First-principles data

crystal & symmetry & case & functional & remark & result \\
\hline
cubic Al1 Ni1 P1 & F-43m & - & GGA-PBEsol & - & bulk modulus 148 GPa \\
RuIrCu & P4/nmm & - & rSCAN & doubtful: it includes the strain energy of another functional's geometry & energy of formation 0.05 eV per atom \\
orthorhombic Ba1 S3 & Aea2 & - & GGA-PBEsol & doubtful & mean electronic relative permittivity 5.413; long-wavelength refractive index (mean over directions) 2.327 \\
orthorhombic Cu2 Ge1 S2 Te1 & Imm2 & - & PBEsol+D3(BJ) & without LO-TO splitting & top optical phonon 382 cm⁻¹ \\
tetragonal Nb1 Ru2 Ti1 & P4/mmm & - & GGA-PBEsol & without LO-TO splitting & top optical phonon 258 cm⁻¹ \\
CsCl-type CoGa & - & +2.25% [001]/[110] shear strain & AM05 & - & density of states within about 0.2 eV of the Fermi level 0.699 states/eV per atom; mean Fermi velocity 2.695 10⁵ m/s; energy relative to the unstrained cell 2.386 meV/atom; shear stress 2.984 GPa \\
tetragonal Ag2 B1 Se4 Tl1 & I-4 & - & DFT-LDA & without LO-TO splitting & top optical phonon 540 cm⁻¹ \\
tetragonal Mg4 O1 P2 & I4/mmm & - & HSE06 hybrid DFT & - & theoretical band gap 2.25 eV \\
hexagonal B6 Ga1 Hf2 & P6/mmm & - & MS2 & - & volume 9.7 Å³ per atom \\
YZn2Al & R-3m & - & GGA-PBEsol & - & bulk modulus 76 GPa \\
triclinic Al1 C1 Cl4 Cu1 O1 & P-1 & +1% uniaxial deformation along [100] & HSE06+BSE & - & binding energy of the lowest direct exciton 3.178 eV; energy of the lowest bright exciton 2.456 eV \\
trigonal C1 N2 Ru2 Ti1 & P-3m1 & - & GGA-PBEsol & without LO-TO splitting & top optical phonon 514 cm⁻¹ \\
rhombohedral O12 W1 Y6 & R-3 & - & r2SCAN meta-GGA & - & theoretical band gap 3.49 eV \\
tetragonal In1 Nd1 O1 Se2 & P4/nmm & - & GGA-PBEsol & - & volume 21.1 Å³ per atom \\
trigonal As1 In6 N1 P4 & P3m1 & under 0.5 GPa pressure & r2SCAN50 & - & volume 23.4 Å³ per atom \\
tetragonal Li1 Lu1 S2 & I4$_{1}$/amd & - & SCAN & - & hole mass (harmonic mean over directions) 0.559 m_e \\